{"compound": "potassium tetrafluorochlorate(III) (KClF4)", "space_group": "I4/mcm", "method": "r²SCAN shifted to the HSE06 gap", "direct optical absorption onset E_onset at 1 μm⁻¹ [eV]": 6.35, "calculated excess of the optical onset over the energy gap [eV]": 0.84, "direct optical absorption onset E_onset at 10 μm⁻¹ [eV]": 6.49, "direct absorption coefficient at 589 nm [per μm]": 0.00, "limiting efficiency of a 0.5-micrometre-thick solar cell based on the direct absorption spectrum [%]": 0.0}
{"compound": "Ga2CaSb2O7", "space_group": "R32", "method": "r²SCAN shifted to the HSE06 gap", "direct optical absorption onset E_onset at 1 μm⁻¹ [eV]": 4.52, "calculated excess of the optical onset over the energy gap [eV]": 0.27, "direct optical absorption onset E_onset at 10 μm⁻¹ [eV]": 4.53, "direct absorption coefficient at 589 nm [per μm]": 0.00, "limiting efficiency of a 0.5-micrometre-thick solar cell based on the direct absorption spectrum [%]": 0.0}